Computed values

Q: What does r²SCAN give for tetragonal Ti4WCo5 [P4/mmm]?
A: The elastic constant (C11) is 288 GPa, the elastic constant (C12) is 117 GPa, the elastic constant (C13) is 125 GPa, the elastic constant (C33) is 287 GPa, the elastic constant (C44) is 101 GPa and the elastic constant (C66) is 102 GPa.